Relaxed structures from a DFT study of the Te vacancy at the Te core of the 30° Shockley partial in CdTe (F-43m)

They can include metastable forms and reference structures, such as a clean host or a free molecule. Learned potentials proposed many of the starting structures, and made any amorphous part.

The defect in the dipole's cell (Cd288Te287), relaxed in r2SCAN:
575
Lattice="24.8616 -22.7179 1.0841 23.4425 22.7179 -1.3517 0 0 18.5481" pbc="T T T"
Cd 17.087 11.757 -0.558
Cd 33.17 11.855 -0.65
Te 17.125 14.613 -0.554
Te 27.878 7.082 -0.458
Cd 22.488 7.997 -0.453
Cd 30.536 8.052 -0.527
Te 22.474 10.838 -0.49
Te 30.511 10.88 -0.543
Cd 25.149 11.793 -0.486
Te 25.166 14.632 -0.456
Cd 19.814 15.552 -0.472
Cd 27.837 15.602 -0.491
Cd 27.953 4.251 -0.366
Te 19.883 18.402 -0.386
Te 27.884 18.436 -0.403
Cd 22.573 19.37 -0.363
Cd 25.525 0.468 -0.154
Te 30.874 -0.506 -0.14
Cd 33.491 0.513 -0.133
Cd 17.4 0.383 -0.026
Te 20.38 -4.262 0.148
Cd 23.046 -3.322 0.064
Cd 31.11 -3.344 0.099
Te 36.626 -4.21 0.2
Cd 36.605 -7.09 0.315
Te 17.802 -8.089 0.42
Cd 15.011 -3.233 0.443
Cd 12.409 -7.105 0.646
Cd 39.336 -3.385 0.607
Te 9.733 -8.042 0.757
Te 12.39 -4.295 0.762
Cd 7.111 -3.299 0.886
Te 39.6 -0.508 0.913
Te 47.598 -0.502 0.859
Cd 44.945 0.462 0.919
Te 7.193 -0.465 1.039
Cd 4.558 0.512 1.103
Te 4.865 3.337 1.321
Cd 7.575 4.274 1.328
Cd 39.95 4.371 1.328
Te 7.649 7.117 1.423
Te 39.925 7.177 1.417
Cd 10.364 7.99 1.519
Cd 37.238 0.756 1.568
Te 13.113 3.179 1.563
Te 37.249 3.514 1.639
Cd 34.532 8.125 1.635
Cd 13.07 11.795 1.624
Te 15.76 7.038 1.718
Te 34.529 10.939 1.658
Cd 15.767 4.186 1.778
Te 31.894 7.116 1.789
Cd 18.444 7.98 1.812
Te 18.444 10.83 1.766
Te 26.502 10.863 1.831
Cd 21.125 11.775 1.827
Cd 29.169 11.827 1.78
Te 21.155 14.621 1.848
Te 29.178 14.66 1.818
Cd 13.532 0.312 1.9
Te 21.272 3.298 1.926
Cd 31.935 4.292 1.867
Te 23.858 7.076 1.87
Cd 26.528 8.028 1.86
Cd 23.834 15.578 1.866
Cd 26.571 19.399 1.924
Te 29.305 3.293 1.959
Cd 23.942 4.241 1.963
Te 23.895 18.42 1.951
Te 18.876 -0.494 2.23
Te 26.871 -0.491 2.174
Te 34.87 -0.502 2.197
Cd 21.519 0.477 2.155
Cd 29.525 0.467 2.165
Cd 24.391 -18.449 2.441
Te 24.393 -4.263 2.386
Te 32.497 -4.259 2.431
Cd 27.065 -3.324 2.368
Te 21.711 -19.426 2.518
Te 24.469 -15.613 2.531
Cd 27.151 -14.656 2.492
Te 27.176 -11.816 2.52
Cd 29.861 -10.879 2.523
Te 29.853 -8.033 2.484
Cd 24.47 -7.099 2.488
Cd 32.541 -7.116 2.534
Cd 35.193 -3.369 2.484
Cd 19.018 -3.316 2.464
Cd 19.176 -14.642 2.639
Te 35.247 -11.866 2.597
Cd 21.829 -10.868 2.58
Te 37.951 -8.056 2.646
Te 21.796 -8.036 2.561
Te 19.157 -11.822 2.699
Cd 16.419 -7.111 2.707
Te 16.381 -4.294 2.675
Cd 40.649 -7.155 2.846
Cd 13.768 -10.863 2.868
Te 13.753 -8.044 2.945
Te 40.707 -4.292 2.924
Cd 43.417 -3.369 3.02
Cd 8.402 -7.084 3.082
Cd 11.097 -3.263 3.097
Te 8.433 -4.259 3.183
Te 43.605 -0.519 3.232
Cd 40.988 0.509 3.238
Cd 8.571 0.554 3.302
Te 3.257 -0.477 3.419
Te 11.185 -0.458 3.352
Cd 0.604 0.48 3.462
Te 41.183 3.317 3.632
Te 8.935 3.359 3.65
Cd 38.585 8.109 3.749
Cd 11.697 4.195 3.801
Te 11.699 7.054 3.857
Te 35.897 7.215 3.944
Cd 35.854 4.415 3.97
Cd 14.391 7.978 4.025
Te 14.41 10.839 3.96
Cd 33.176 11.868 3.983
Te 17.218 3.281 4.118
Te 19.821 7.073 4.141
Cd 30.542 8.06 4.11
Te 22.482 10.851 4.148
Te 30.518 10.889 4.092
Cd 17.096 11.771 4.081
Te 17.131 14.626 4.085
Cd 27.848 15.614 4.141
Te 33.282 3.322 4.194
Cd 19.889 4.236 4.229
Te 27.885 7.088 4.18
Cd 22.501 8.012 4.186
Cd 25.158 11.805 4.152
Te 25.177 14.644 4.18
Cd 19.82 15.56 4.168
Te 27.899 18.449 4.232
Te 25.307 3.297 4.29
Cd 27.964 4.256 4.273
Te 19.888 18.409 4.254
Cd 22.579 19.372 4.28
Te 14.921 -0.515 4.397
Te 22.873 -0.485 4.478
Te 30.875 -0.504 4.497
Cd 25.529 0.47 4.483
Cd 33.493 0.514 4.505
Cd 17.533 0.477 4.552
Cd 28.388 -18.433 4.721
Te 28.426 -4.264 4.696
Cd 23.036 -3.314 4.694
Cd 31.108 -3.343 4.736
Te 25.703 -19.406 4.755
Cd 20.426 -18.446 4.849
Te 28.483 -15.595 4.809
Cd 31.173 -14.652 4.823
Te 31.212 -11.806 4.844
Cd 25.838 -10.879 4.842
Te 25.816 -8.04 4.807
Cd 28.495 -7.106 4.799
Te 20.375 -4.265 4.777
Te 36.627 -4.208 4.836
Cd 23.151 -14.658 4.858
Te 23.158 -11.822 4.894
Cd 33.909 -10.891 4.904
Te 33.918 -8.031 4.859
Cd 20.442 -7.094 4.876
Cd 36.606 -7.088 4.949
Te 20.473 -15.616 4.95
Cd 17.803 -10.874 5.014
Te 17.778 -8.051 5.012
Cd 15.041 -3.272 4.992
Te 15.122 -11.792 5.171
Cd 39.337 -3.384 5.243
Cd 12.412 -7.086 5.274
Te 9.738 -8.028 5.389
Te 12.407 -4.269 5.388
Cd 7.124 -3.279 5.504
Te 39.597 -0.506 5.548
Te 47.6 -0.501 5.518
Te 7.252 -0.441 5.629
Cd 44.947 0.461 5.565
Cd 4.601 0.508 5.731
Cd 12.61 0.376 5.788
Te 4.862 3.339 5.951
Cd 7.562 4.288 5.955
Cd 39.952 4.377 5.966
Te 13.025 3.221 6.138
Te 7.646 7.129 6.062
Te 39.925 7.183 6.057
Cd 37.237 0.76 6.205
Cd 10.35 8.028 6.158
Te 37.251 3.518 6.277
Cd 34.532 8.128 6.27
Te 34.528 10.943 6.293
Cd 13.07 11.81 6.265
Cd 15.74 4.122 6.379
Te 15.741 6.997 6.352
Te 31.894 7.118 6.427
Cd 18.418 7.967 6.445
Te 18.441 10.821 6.404
Cd 29.173 11.831 6.415
Cd 31.936 4.294 6.506
Te 23.864 7.08 6.508
Cd 26.534 8.032 6.497
Te 26.506 10.867 6.468
Cd 21.122 11.772 6.463
Te 21.16 14.62 6.486
Te 29.181 14.664 6.453
Cd 23.84 15.581 6.502
Te 21.28 3.3 6.558
Te 29.306 3.294 6.601
Cd 23.949 4.245 6.597
Te 23.91 18.424 6.59
Cd 26.588 19.405 6.563
Te 26.875 -0.492 6.812
Te 34.871 -0.501 6.835
Cd 21.534 0.476 6.78
Cd 29.528 0.468 6.803
Te 18.891 -0.481 6.858
Te 24.388 -4.263 7.016
Cd 27.061 -3.325 7.004
Cd 24.395 -18.449 7.084
Cd 27.155 -14.658 7.134
Te 29.856 -8.034 7.122
Cd 24.466 -7.098 7.121
Te 32.499 -4.259 7.067
Cd 35.195 -3.368 7.12
Cd 19.004 -3.308 7.072
Te 21.715 -19.426 7.16
Te 24.472 -15.613 7.17
Te 27.181 -11.817 7.159
Te 35.242 -11.835 7.238
Cd 21.827 -10.868 7.215
Cd 29.866 -10.88 7.164
Te 21.79 -8.036 7.191
Cd 32.544 -7.117 7.17
Cd 19.172 -14.623 7.273
Te 19.146 -11.8 7.328
Te 37.952 -8.043 7.286
Cd 16.427 -7.098 7.32
Te 16.37 -4.285 7.296
Cd 13.768 -10.862 7.497
Cd 40.65 -7.149 7.485
Te 13.76 -8.042 7.569
Te 40.706 -4.287 7.562
Cd 8.403 -7.079 7.711
Cd 43.416 -3.368 7.658
Cd 11.098 -3.274 7.717
Te 8.432 -4.252 7.811
Te 43.597 -0.519 7.871
Cd 40.982 0.511 7.874
Te 11.16 -0.463 8.04
Cd 8.542 0.53 7.956
Te 3.312 -0.472 8.065
Cd 0.649 0.475 8.104
Te 8.9 3.346 8.281
Te 41.184 3.319 8.268
Cd 11.631 4.223 8.39
Cd 38.584 8.119 8.387
Te 11.687 7.074 8.487
Cd 35.856 4.419 8.607
Te 35.898 7.219 8.58
Te 14.409 10.835 8.595
Cd 33.171 11.861 8.619
Te 17.215 3.273 8.729
Cd 14.39 7.974 8.651
Cd 30.539 8.057 8.748
Te 30.513 10.886 8.731
Cd 17.095 11.771 8.715
Te 17.131 14.625 8.722
Te 33.284 3.323 8.831
Te 19.816 7.067 8.772
Te 27.882 7.086 8.819
Cd 22.497 8.01 8.818
Te 22.481 10.849 8.784
Cd 25.157 11.803 8.788
Te 25.179 14.643 8.817
Cd 19.821 15.558 8.804
Cd 27.851 15.612 8.778
Te 14.929 -0.582 8.909
Te 25.299 3.295 8.932
Cd 19.892 4.23 8.852
Cd 27.957 4.255 8.912
Te 19.889 18.407 8.889
Te 27.913 18.449 8.872
Cd 22.579 19.372 8.913
Te 22.882 -0.493 9.108
Te 30.875 -0.506 9.137
Cd 17.466 0.466 9.142
Cd 25.538 0.469 9.121
Cd 33.492 0.515 9.142
Te 28.429 -4.265 9.328
Cd 23.034 -3.323 9.327
Te 25.715 -19.407 9.395
Cd 28.401 -18.44 9.364
Te 25.815 -8.039 9.44
Cd 28.496 -7.108 9.435
Te 20.364 -4.266 9.398
Cd 31.111 -3.345 9.373
Cd 20.426 -18.441 9.485
Te 28.487 -15.6 9.45
Cd 23.152 -14.66 9.493
Cd 31.177 -14.658 9.472
Te 23.16 -11.824 9.526
Te 31.213 -11.811 9.488
Cd 25.84 -10.879 9.477
Te 33.917 -8.025 9.501
Cd 20.444 -7.098 9.509
Te 36.626 -4.206 9.475
Te 20.471 -15.611 9.58
Cd 33.905 -10.883 9.553
Te 17.769 -8.034 9.644
Cd 36.606 -7.086 9.591
Cd 15.014 -3.251 9.611
Cd 17.799 -10.864 9.651
Te 15.117 -11.779 9.81
Cd 12.411 -7.127 9.899
Cd 39.336 -3.383 9.882
Te 9.731 -8.033 10.023
Te 12.411 -4.305 10.002
Cd 7.141 -3.285 10.146
Te 47.601 -0.502 10.14
Te 39.596 -0.505 10.186
Cd 44.949 0.464 10.196
Te 7.31 -0.45 10.325
Cd 12.788 0.503 10.295
Cd 4.646 0.499 10.398
Te 4.873 3.332 10.599
Cd 7.575 4.266 10.616
Cd 39.951 4.376 10.602
Te 13.007 3.305 10.741
Te 7.65 7.11 10.71
Te 39.924 7.183 10.691
Cd 37.235 0.759 10.842
Cd 10.349 8.02 10.806
Te 37.25 3.518 10.913
Cd 15.729 4.153 10.949
Cd 34.534 8.13 10.907
Te 34.531 10.947 10.929
Cd 13.072 11.799 10.906
Te 15.745 7.011 10.99
Te 18.439 10.821 11.041
Cd 31.936 4.294 11.142
Te 23.849 7.07 11.145
Te 31.896 7.118 11.063
Cd 18.429 7.97 11.077
Cd 26.522 8.025 11.135
Te 26.5 10.861 11.106
Cd 21.121 11.769 11.1
Cd 29.168 11.829 11.053
Te 21.157 14.616 11.123
Te 29.182 14.664 11.092
Cd 23.836 15.576 11.139
Te 21.251 3.282 11.2
Te 29.306 3.292 11.237
Cd 23.928 4.234 11.237
Te 23.903 18.418 11.225
Cd 26.58 19.395 11.196
Te 18.891 -0.542 11.425
Cd 21.552 0.46 11.405
Cd 29.525 0.466 11.442
Te 26.87 -0.493 11.455
Te 34.87 -0.501 11.473
Te 24.395 -4.266 11.645
Cd 27.069 -3.326 11.636
Cd 24.398 -18.45 11.72
Te 32.498 -4.262 11.706
Te 21.717 -19.424 11.794
Te 24.472 -15.614 11.806
Cd 27.154 -14.659 11.771
Te 27.179 -11.818 11.796
Cd 21.83 -10.876 11.847
Cd 29.864 -10.882 11.804
Te 21.794 -8.044 11.82
Te 29.855 -8.035 11.761
Cd 24.469 -7.103 11.757
Cd 32.543 -7.12 11.814
Cd 19.084 -3.368 11.755
Cd 35.192 -3.369 11.759
Cd 19.172 -14.627 11.906
Te 35.242 -11.843 11.881
Te 37.952 -8.052 11.924
Te 16.382 -4.252 11.922
Te 19.148 -11.804 11.956
Cd 16.428 -7.111 11.959
Cd 13.771 -10.854 12.143
Cd 40.649 -7.153 12.122
Te 13.752 -8.025 12.223
Te 40.706 -4.291 12.198
Cd 8.405 -7.08 12.349
Cd 43.416 -3.369 12.293
Cd 11.129 -3.332 12.329
Te 8.451 -4.247 12.46
Te 43.599 -0.519 12.503
Cd 40.984 0.51 12.51
Te 11.43 -0.495 12.603
Cd 8.727 0.479 12.615
Te 3.283 -0.481 12.683
Cd 0.626 0.479 12.732
Te 8.942 3.31 12.933
Te 41.183 3.318 12.904
Cd 38.584 8.111 13.023
Cd 11.656 4.224 13.074
Te 11.691 7.066 13.139
Cd 35.854 4.417 13.244
Te 35.896 7.217 13.217
Te 14.409 10.822 13.237
Cd 14.393 7.961 13.302
Cd 33.169 11.847 13.258
Te 17.138 3.242 13.379
Te 19.793 7.05 13.415
Cd 30.534 8.051 13.383
Te 22.47 10.832 13.422
Te 30.509 10.88 13.367
Cd 17.093 11.764 13.356
Cd 25.146 11.792 13.426
Te 17.128 14.618 13.359
Cd 19.818 15.554 13.441
Cd 27.842 15.603 13.417
Te 33.282 3.321 13.468
Cd 19.853 4.221 13.492
Cd 27.954 4.25 13.546
Te 27.876 7.081 13.453
Cd 22.482 7.991 13.459
Te 25.17 14.632 13.454
Te 19.886 18.403 13.526
Te 27.897 18.439 13.505
Cd 22.575 19.369 13.549
Te 25.294 3.29 13.563
Te 22.855 -0.49 13.762
Te 30.874 -0.506 13.774
Cd 25.52 0.465 13.76
Cd 33.491 0.514 13.78
Cd 18.077 0.654 13.783
Te 25.714 -19.407 14.033
Cd 28.402 -18.441 14.007
Te 20.42 -4.305 14.05
Te 28.426 -4.264 13.967
Cd 23.078 -3.314 13.965
Cd 31.108 -3.345 14.01
Cd 20.426 -18.442 14.119
Te 28.487 -15.601 14.087
Cd 23.149 -14.658 14.129
Cd 31.178 -14.661 14.114
Te 31.213 -11.816 14.126
Cd 25.835 -10.88 14.113
Te 25.813 -8.04 14.078
Te 33.917 -8.04 14.141
Cd 28.494 -7.107 14.072
Te 36.626 -4.211 14.112
Te 20.469 -15.612 14.215
Te 23.155 -11.823 14.165
Cd 33.909 -10.901 14.203
Cd 20.452 -7.145 14.151
Cd 36.604 -7.091 14.227
Cd 17.801 -10.878 14.28
Te 17.769 -8.048 14.281
Te 15.118 -11.787 14.447
Cd 15.081 -4.057 14.36
Cd 39.335 -3.386 14.518
Cd 12.378 -7.136 14.564
Te 9.711 -8.045 14.667
Te 12.349 -4.288 14.694
Cd 7.122 -3.292 14.793
Te 39.597 -0.508 14.821
Te 47.595 -0.504 14.773
Cd 44.943 0.462 14.832
Te 7.288 -0.46 14.89
Cd 4.63 0.503 14.99
Cd 12.055 0.543 15.145
Te 4.881 3.33 15.234
Cd 39.95 4.374 15.238
Cd 7.594 4.252 15.265
Te 7.656 7.097 15.343
Te 39.924 7.18 15.328
Te 13.039 3.188 15.375
Cd 37.236 0.758 15.476
Te 37.249 3.516 15.549
Cd 10.366 7.979 15.487
Cd 34.531 8.123 15.546
Cd 13.065 11.795 15.542
Te 15.729 6.95 15.63
Te 34.526 10.939 15.569
Cd 15.794 4.08 15.749
Te 31.892 7.115 15.699
Cd 18.403 7.945 15.732
Te 18.43 10.8 15.678
Te 26.493 10.851 15.742
Cd 21.112 11.758 15.739
Cd 29.161 11.814 15.692
Te 29.164 14.646 15.731
Te 21.243 3.274 15.824
Cd 31.933 4.291 15.779
Te 23.846 7.062 15.781
Cd 26.519 8.016 15.771
Te 21.152 14.607 15.759
Cd 23.83 15.572 15.776
Cd 26.575 19.398 15.833
Te 29.303 3.291 15.872
Cd 23.922 4.226 15.868
Te 23.898 18.415 15.861
Te 26.867 -0.494 16.087
Te 34.871 -0.503 16.109
Cd 21.519 0.449 16.083
Cd 29.522 0.466 16.076
Te 18.846 -0.521 16.172
Te 24.396 -4.264 16.298
Te 32.498 -4.261 16.342
Cd 19.075 -3.365 16.335
Cd 27.069 -3.326 16.28
Te 21.714 -19.426 16.429
Cd 24.394 -18.45 16.356
Te 24.468 -15.613 16.442
Cd 27.149 -14.657 16.405
Te 27.175 -11.817 16.431
Cd 29.86 -10.88 16.438
Te 29.853 -8.034 16.396
Cd 24.469 -7.101 16.395
Cd 32.541 -7.118 16.446
Cd 35.193 -3.37 16.395
Cd 19.172 -14.63 16.542
Te 35.246 -11.876 16.527
Cd 21.828 -10.877 16.492
Te 21.794 -8.044 16.476
Te 19.147 -11.807 16.592
Te 37.948 -8.057 16.56
Cd 16.463 -7.201 16.66
Te 16.455 -4.37 16.717
Cd 13.765 -10.865 16.778
Cd 40.646 -7.157 16.758
Te 40.704 -4.294 16.835
Te 13.759 -8.043 16.855
Cd 43.414 -3.371 16.929
Cd 8.386 -7.106 17.007
Te 8.407 -4.282 17.097
Cd 11.042 -3.236 17.061
Te 43.597 -0.521 17.14
Cd 40.982 0.509 17.147
Te 3.289 -0.477 17.299
Cd 8.545 0.445 17.27
Cd 0.63 0.475 17.36
Te 11.154 -0.486 17.5
Te 41.182 3.316 17.54
Te 8.923 3.284 17.579
Cd 38.582 8.109 17.661
Cd 11.691 4.049 17.756
Te 11.707 6.946 17.787
Cd 35.854 4.413 17.881
Te 35.895 7.213 17.855
Cd 14.375 7.945 17.933
Te 14.403 10.809 17.866
Te 19.809 7.047 18.049
Te 17.212 3.219 18.073
Te 33.282 3.321 18.104
Cd 19.877 4.207 18.141
Te 14.841 -0.591 18.162
Te 25.293 3.293 18.197
Te 22.866 -0.491 18.402
Cd 28.397 -18.44 18.635
Te 28.428 -4.264 18.608
Te 25.71 -19.409 18.667
Te 28.482 -15.6 18.719
Cd 31.173 -14.661 18.736
Te 25.813 -8.038 18.717
Cd 28.493 -7.106 18.709
Cd 20.423 -18.444 18.756
Cd 23.148 -14.66 18.768
Te 23.157 -11.825 18.806
Te 31.211 -11.814 18.757
Cd 25.835 -10.877 18.751
Cd 33.906 -10.892 18.828
Te 33.916 -8.033 18.774
Cd 20.452 -7.093 18.794
Te 20.469 -15.614 18.852
Cd 17.811 -10.911 18.935
Te 15.118 -11.791 19.084
